{"compound": "ordered Ge0.75Si0.25O2", "space_group": "P2/m", "system": "(010) biaxial strain, ε = +0.8%", "method": "PBE+D3(BJ)", "hole eff. mass (directional harmonic avg.) [m_e]": 1.313}
{"compound": "Ti3MoN2", "space_group": "Imm2", "system": "-3% biaxial strain in the (100) plane, other dimensions held", "method": "r²SCAN", "remark": "doubtful: the average over energy may be far from the value at the Fermi level itself, and can even change the other way", "average DOS within approximately ±0.2 eV of the Fermi level [states/eV per atom]": 0.606}
{"compound": "W-Mo-Cu-Al compound WMoCuAl5", "space_group": "P4/mmm", "system": "(110) biaxial strain, ε = +3%", "method": "EAM (force field)", "atomic volume [Å^3/atom]": 16.9}
{"compound": "antifluorite potassium telluride", "system": "(110) biaxial strain, ε = -1%", "method": "LDA", "E(ε) − E(0) [meV atom⁻¹]": 0.732, "mean in-plane normal stress in the tension-positive convention [GPa]": -0.291}